DFT results

| Compound | Symmetry | Case | Functional | Result |
|---|---|---|---|---|
| rhombohedral CdPTe<sub>3</sub> | R-3 | - | rev-vdW-DF2 | direction-averaged hole mass m<sub>h</sub> (harmonic mean) 0.358 mₑ |
| matlockite-type BaFI | P4/nmm | (100) surface, 11.5 Å film | PBE+D3(BJ) | electron affinity (EA) 1.49 eV |